First-principles data

CaIr3Si2 (space group Imma, No. 74)
functional: derived from our DFT code (r2SCAN) and from the RPA on formation and cohesion (on r2SCAN's orbitals)
RPA–DFT formation energy discrepancy: 0.12 eV atom⁻¹

Au2Bi3 (space group P63/mmc, No. 194)
functional: derived from our DFT code (r2SCAN) and from the RPA on formation and cohesion (on r2SCAN's orbitals)
RPA–DFT formation energy discrepancy: 0.002 eV atom⁻¹

V2RuB2 (space group P4/mbm, No. 127)
functional: derived from VASP (r2SCAN) and from the RPA on formation and cohesion (on r2SCAN's orbitals)
RPA–DFT formation energy discrepancy: 0.06 eV atom⁻¹

La3Sb2S (space group P-3m1, No. 164)
functional: derived from our DFT code (r2SCAN) and from the RPA on formation and cohesion (on r2SCAN's orbitals)
RPA–DFT formation energy discrepancy: 0.143 eV atom⁻¹

Ti6O2N (space group P-31m, No. 162)
functional: derived from our DFT code (r2SCAN) and from the RPA on formation and cohesion (on r2SCAN's orbitals)
RPA–DFT formation energy discrepancy: 0.097 eV atom⁻¹

Li6CuGa2 (space group R-3m, No. 166)
functional: derived from VASP (r2SCAN) and from the RPA on formation and cohesion (on r2SCAN's orbitals)
RPA–DFT formation energy discrepancy: 0.007 eV atom⁻¹

Y2ZrN3 (space group P-3m1, No. 164)
functional: derived from our DFT code (r2SCAN) and from the RPA on formation and cohesion (on r2SCAN's orbitals)
RPA–DFT formation energy discrepancy: 0.069 eV atom⁻¹

YScS2 (space group R-3m)
functional: derived from ABINIT (r2SCAN) and from the RPA on formation and cohesion (on r2SCAN's orbitals)
RPA–DFT formation energy discrepancy: 0.039 eV atom⁻¹

Sc4SiS3 (space group I4/mmm)
functional: derived from ABINIT (r2SCAN) and from the RPA on formation and cohesion (on r2SCAN's orbitals)
RPA–DFT formation energy discrepancy: 0.072 eV atom⁻¹

NaPtPb2 (space group Cmcm, No. 63)
functional: derived from VASP (r2SCAN) and from the RPA on formation and cohesion (on r2SCAN's orbitals)
RPA–DFT formation energy discrepancy: 0.058 eV atom⁻¹

Ir3Zn2Si (space group P-3m1, No. 164)
functional: derived from our DFT code (r2SCAN) and from the RPA on formation and cohesion (on r2SCAN's orbitals)
RPA–DFT formation energy discrepancy: 0.03 eV atom⁻¹

Hf3ZrO (space group Cm, No. 8)
functional: derived from our DFT code (r2SCAN) and from the RPA on formation and cohesion (on r2SCAN's orbitals)
RPA–DFT formation energy discrepancy: 0.032 eV atom⁻¹

NbRuB3 (space group Cmcm)
functional: derived from VASP (r2SCAN) and from the RPA on formation and cohesion (on r2SCAN's orbitals)
RPA–DFT formation energy discrepancy: 0.03 eV atom⁻¹

La3SbTe2 (space group Immm, No. 71)
functional: derived from VASP (r2SCAN) and from the RPA on formation and cohesion (on r2SCAN's orbitals)
RPA–DFT formation energy discrepancy: 0.159 eV atom⁻¹

Sc2ZnS (space group Cmcm, No. 63)
functional: derived from ABINIT (r2SCAN) and from the RPA on formation and cohesion (on r2SCAN's orbitals)
RPA–DFT formation energy discrepancy: 0.068 eV atom⁻¹